First-principles data

Compound & Space group & Theory & Result \\
\hline
triclinic cesium mercury indium chloride Cs$_2$HgIn$_2$Cl$_6$ & P$\bar{1}$, #2 & r2SCAN+rVV10 & Cs 5p electron count per atom (filled states) 6.0; DOS-weighted average of E − E$_{VBM}$ over occupied Cs 5p states -7.19 eV; Hg 5d electron count per atom (filled states) 10; DOS-weighted average of E − E$_{VBM}$ over occupied Hg 5d states -3.98 eV; In 5s electron count per atom (filled states) 1.0; DOS-weighted average of E − E$_{VBM}$ over occupied In 5s states -5.26 eV \\
monoclinic K$_2$PdC$_4$N$_4$ & P2$_1$/c, #14 & r²SCAN & K 3p electron count per atom (filled states) 6.0; DOS-weighted average of E − E$_{VBM}$ over occupied K 3p states -11.35 eV; Pd 4d electron count per atom (filled states) 8.8; DOS-weighted average of E − E$_{VBM}$ over occupied Pd 4d states -1.95 eV; C 2p electron count per atom (filled states) 2.5; DOS-weighted average of E − E$_{VBM}$ over occupied C 2p states -2.86 eV \\
tetragonal La-Rh-In compound La$_2$RhIn$_8$ & P4/mmm, #123 & r²SCAN & La 5d electron count per atom (filled states) 2.5; mean energy of the filled lanthanum 5d states measured from the Fermi level -2.22 eV; La 4f electron count per atom (filled states) 0.1; mean energy of the filled lanthanum 4f states measured from the Fermi level -1.21 eV; Rh 4d electron count per atom (filled states) 8.4; mean energy of the filled rhodium 4d states measured from the Fermi level -2.37 eV \\
Hf2ZrNiCu2Ga3 & Amm2 & r²SCAN & Cu 3d electron count per atom (filled states) 9.6; mean energy of the filled copper 3d states measured from the Fermi level -3.71 eV; Ga 4s electron count per atom (filled states) 1.1; mean energy of the filled gallium 4s states measured from the Fermi level -7.08 eV; Ga 4p electron count per atom (filled states) 2.6; mean energy of the filled gallium 4p states measured from the Fermi level -3.18 eV \\
tetragonal Ba-Mg-Ir-Ga compound BaMg$_2$IrGa & P4/mmm, #123 & r²SCAN & Ga 4p electron count per atom (filled states) 2.9; mean energy of the filled gallium 4p states measured from the Fermi level -2.31 eV \\
CsRb2KCl4 & P2/m & r2SCAN+rVV10 & Cl 3p electron count per atom (filled states) 5.8; DOS-weighted average of E − E$_{VBM}$ over occupied Cl 3p states -0.38 eV \\
triclinic Na$_2$Zn(SeO$_4$)$_2$·2H$_2$O & P$\bar{1}$, #2 & r²SCAN & Zn 3d electron count per atom (filled states) 10; DOS-weighted average of E − E$_{VBM}$ over occupied Zn 3d states -3.58 eV; H 1s electron count per atom (filled states) 0.4; DOS-weighted average of E − E$_{VBM}$ over occupied H 1s states -7.01 eV; Se 4p electron count per atom (filled states) 1.4; DOS-weighted average of E − E$_{VBM}$ over occupied Se 4p states -5.17 eV \\
cubic Mg-Zr-Cu-Au compound MgZrCuAu & F$\bar{4}$3m, #216 & r²SCAN & Zr 4d electron count per atom (filled states) 3.5; mean energy of the filled zirconium 4d states measured from the Fermi level -2.20 eV; Cu 3d electron count per atom (filled states) 9.7; mean energy of the filled copper 3d states measured from the Fermi level -2.97 eV; Au 5d electron count per atom (filled states) 9.6; mean energy of the filled gold 5d states measured from the Fermi level -5.39 eV \\
cubic La-Rh-Sn compound La$_3$Rh$_4$Sn$_4$ & I$\bar{4}$3m, #217 & r²SCAN & La 5d electron count per atom (filled states) 2.1; mean energy of the filled lanthanum 5d states measured from the Fermi level -2.35 eV; La 4f electron count per atom (filled states) 0.2; mean energy of the filled lanthanum 4f states measured from the Fermi level -1.79 eV; Rh 4d electron count per atom (filled states) 8.4; mean energy of the filled rhodium 4d states measured from the Fermi level -2.83 eV \\
hexagonal Ba-Ni compound Ba$_2$Ni & P6$_3$mc, #186 & r2SCAN+rVV10 & Ba 5p electron count per atom (filled states) 6.0; mean energy of the filled barium 5p states measured from the Fermi level -14.07 eV; Ni 3d electron count per atom (filled states) 9.2; mean energy of the filled nickel 3d states measured from the Fermi level -1.37 eV \\
trigonal Ca-Au-Zn-In compound CaAu$_2$Zn$_2$In & P$\bar{3}$m1, #164 & r²SCAN & In 5p electron count per atom (filled states) 3.0; mean energy of the filled indium 5p states measured from the Fermi level -3.56 eV \\
trigonal PdAgAsO$_6$ & P$\bar{3}$1c, #163 & r²SCAN & As 4p electron count per atom (filled states) 1.1; DOS-weighted average of E − E$_{VBM}$ over occupied As 4p states -5.82 eV; O 2p electron count per atom (filled states) 4.8; DOS-weighted average of E − E$_{VBM}$ over occupied O 2p states -3.28 eV \\